Simulation summary

r2SCAN+U gives Rb3HgNi2F9 in P-3m1 an average electron effective mass of 0.73 m0.

DFT-r2SCAN gives Ag₂Ca₃Ge₄ in C2/m a volume of 22.1 Å^3/atom.

DFT-r2SCAN predicts that Ba₃O₄P₂Se₄ in P1̄ has a Pugh's ductility index (B/G) of 2.43, a longitudinal speed of sound of 3.41 km/s, a transverse elastic wave velocity v_t of 1.76 km/s, a Debye velocity of 1.97 km/s, a characteristic Debye temperature Θ of 206 K and an amorphous limit of the lattice thermal conductivity of 0.48 W m-1 K-1.

r2SCAN+rVV10 predicts that C₁₄H₁₆N₄S₂Si in P1̄ has a conduction-band density-of-states effective mass of 4.0 m0, a 300 K effective density of conduction-band states N_C of 2e+20 per cm³, a ΔE to next CB of 0.26 eV, an effective hole mass of 16 m0, an effective hole mass for density of states calculations of 8.7 m0 and a N_V (300 K) of 6.4e+20 per cm³.

r2SCAN shifted to the HSE06 gap gives FHoO₃Se in P2₁/c a static refractive index n(0) of 1.85, a high-frequency relative permittivity of 3.42, a RI at 589 nm of 1.88, a static electronic birefringence of 0.155, a double refraction for 589 nm light of 0.164 and an Abbe number V_d of 45.

r2SCAN+rVV10 predicts that Al₂As₄Ba₂La in C2/m has a modulus of rigidity (G) of 24.7 GPa, a Young's modulus of elasticity of 63.3 GPa, a lateral contraction ratio ν of 0.28, a mass density of 5.14 g/cc, an incompressibility K of 47.7 GPa and a universal elastic anisotropy index of 0.37.

r2SCAN+U gives AgMnO₄Pd in Imma a maximum spin moment within an atomic sphere of 3.44 μ_B, an avg. spin splitting (VBM − 1 eV to VBM) of 0.053 eV, a mean spin-splitting energy over the first 1 eV of the unoccupied bands of 0.050 eV and a ΔE (lowest non-altermagnetic order minus lowest altermagnetic order) of 1.4 meV per magnetic atom.

r2SCAN+rVV10 predicts that Rb₁₀SeTe₄ in I4/m has a main component V_zz of the EFG tensor at Te of 0.69 ×10²¹ V/m², a tellurium electric field gradient (EFG) asymmetry parameter of 0.98, a main component V_zz of the EFG tensor at Se of 0.028 ×10²¹ V/m² and a selenium electric field gradient (EFG) asymmetry parameter of 0.00.

DFT-r2SCAN predicts that InTi₂Zn in I4/mmm has an average interband ε₂ between 800 and 2500 nm of 26.

DFT-r2SCAN gives Cu₂In₉La₃ in Immm an unscreened Drude plasma energy of 3.46 eV, a smallest principal value of unscreened ħω_p of 2.67 eV, a lowest-energy plasmon of 11.79 eV, a Q_LSP (−ε′/ε″) at 633 nm of 0.15, a solar absorptance of an opaque sample of 38 % and a visible light transmittance of a 10 nm film of 20 %.

r2SCAN+rVV10 gives SmOBr in P4/nmm an average electron effective mass of 0.74 m0.

DFT-r2SCAN gives Au₂SnZr in I4/mmm a volume of 19.8 Å^3/atom.

DFT-r2SCAN predicts that MgNi₅Sc₆ in Cmmm has an average interband ε₂ between 800 and 2500 nm of 25.

DFT-r2SCAN gives CsRb2KV2O7 in C2/m a volume of 19.6 Å^3/atom.

DFT-r2SCAN gives Cl₉Na₂O₂Pr₄ in P2₁/m a N_V (300 K) of 3.1e+20 per cm³ and a valence-band separation E_v1 − E_v2 within the VBM spin channel of 0.00 eV.

r2SCAN + spin-orbit coupling predicts that K3Ag3ZnF8 in R-3m has a bandgap (r2SCAN, SOC included) of 2.36 eV.

r2SCAN + spin-orbit coupling predicts that CuMgP₂Y in P3m1 has a valence-band spin-splitting energy of 0.00 meV and a CB spin splitting of 0.00 meV.

DFT-r2SCAN predicts that CaIn₂Mg in Fm3̄m has a shortest Ca–In bond length of 3.20 Å and a shortest Mg–In bond length of 3.20 Å.

DFT-r2SCAN predicts that Ba2PdInO6 in Fm-3m has an ε_2 at 0.5 eV excluding the intraband (Drude) term of 2.1, an ε_2 at 0.75 eV excluding the intraband (Drude) term of 1.4, an ε_2 at 1 eV excluding the intraband (Drude) term of 2.1, an ε_2 at 1.25 eV excluding the intraband (Drude) term of 3.0, an ε_2 at 1.5 eV excluding the intraband (Drude) term of 1.2 and an ε_2 at 2 eV excluding the intraband (Drude) term of 3.9.

r2SCAN shifted to the HSE06 gap + spin-orbit coupling predicts that BaBr₆In₂Pb in R3 has a calculated absorption edge offset above E_g of 0.10 eV, a direct absorption edge (α = 10 μm⁻¹) of 3.09 eV, a 589 nm absorption coefficient due to k-conserving transitions of 0.00 per μm and an ideal solar conversion efficiency of a 0.5 micron thick PV cell without phonon-assisted absorption of 10.4 %.

DFT-r2SCAN gives Hf₂N₂Rh in I4/mmm an ε_2 at 3 eV excluding the intraband (Drude) term of 6.4 and an ε_2 at 5 eV excluding the intraband (Drude) term of 11.

DFT-r2SCAN predicts that BaF₈In₂ in C2/m has a modulus of rigidity (G) of 37.2 GPa, a Young's modulus of elasticity of 99.9 GPa, a lateral contraction ratio ν of 0.34, a mass density of 6.07 g/cc, an incompressibility K of 104 GPa and a universal elastic anisotropy index of 2.4.

r2SCAN+rVV10 shifted to the HSE06 gap predicts that BaInNaS₃ in Cmcm has a calculated absorption edge offset above E_g of 0.12 eV, a direct absorption edge (α = 10 μm⁻¹) of 4.29 eV, a 589 nm absorption coefficient due to k-conserving transitions of 0.00 per μm and an ideal solar conversion efficiency of a 0.5 micron thick PV cell without phonon-assisted absorption of 7.7 %.

DFT-r2SCAN gives PRuSc₂ in Amm2 an elastic tensor component C11 of 172 GPa, an elastic tensor component C12 of 116 GPa, an elastic tensor component C13 of 97.3 GPa, an elastic tensor component C22 of 150 GPa, an elastic tensor component C23 of 76.1 GPa and an elastic tensor component C33 of 191 GPa.

r2SCAN+rVV10 gives LiSbSn₂Te₄ in P2/m a reflection dip wavelength λ_dip of 400 nm and a reflectance R(λ_dip) of 55 %.

r2SCAN+U shifted to the HSE06 gap predicts that Cr₂MgO₆ in Amm2 has a direct absorption edge (α = 1 μm⁻¹) of 3.95 eV, a calculated absorption edge offset above E_g of 0.07 eV, a direct absorption edge (α = 10 μm⁻¹) of 4.30 eV, a 589 nm absorption coefficient due to k-conserving transitions of 0.00 per μm and an ideal solar conversion efficiency of a 0.5 micron thick PV cell without phonon-assisted absorption of 0.0 %.

r2SCAN+rVV10 predicts that Cs2IF in P4/nmm has an energy above hull (E_hull) of 13 meV atom⁻¹, an atomisation energy per atom of 3.32 eV/atom, a mass density of 4.22 g/cc and a formation energy per atom including spin-orbit coupling of -2.342 eV/atom.

DFT-HSE06 gives infinite-layer CuO₂Sr a N_V (300 K) of 1.6e+20 per cm³.

r2SCAN+rVV10 predicts that In5Se5Cl in P21/m has a hole effective mass along b of 0.52 m0, a hole effective mass along a direction 25° from [101̄] of 1.3 m0 and a hole effective mass along a direction 3° from [101] of 1.8 m0.

r2SCAN+rVV10 predicts that AuKNpTe₃ in Cmcm has a potassium 3p occupation number per atom of 6.0, an occupied K 3p band center relative to the valence band maximum of -14.00 eV, a gold 5d occupation number per atom of 9.7, an occupied Au 5d band center relative to the valence band maximum of -3.98 eV, a neptunium 6d occupation number per atom of 2.4 and a neptunium 5f occupation number per atom of 4.1.

DFT-r2SCAN gives B₆Sc₂Zr in P6/mmm a Sc-3d N(E_F) per eV per Sc atom of 0.52, a Zr-4d N(E_F) per eV per Zr atom of 0.53 and a B-2p N(E_F) per eV per B atom of 0.097.

r2SCAN+U gives NiO₆Si₂Sr in C2/c an elastic tensor component C11 of 208 GPa, an elastic tensor component C12 of 93.3 GPa, an elastic tensor component C13 of 75.1 GPa, an elastic tensor component C22 of 195 GPa, an elastic tensor component C23 of 75.5 GPa and an elastic tensor component C33 of 275 GPa.